DFT-PBE gives a Pd dopant on a Co site in C15 TaCo2 (Fd-3m, no. 227) (sublattice concentration 1/16) a lattice parameter a of 6.767 Å, an average distance from the dopant site to its 6 nearest neighbors of 2.468 Å and a relative change in mean atomic volume of 1.850 %.